Compound; Space group; Method; V/N [Å3/atom]
InTeCl; Pnnm; optB86b-vdW; 31.9
AgGaGeTe4; I-4; r2SCAN+rVV10; 31.4
KHCl2; I4/mcm; r2SCAN+rVV10; 22.6
LiY3SiSe6S; P21; r2SCAN+rVV10; 22.3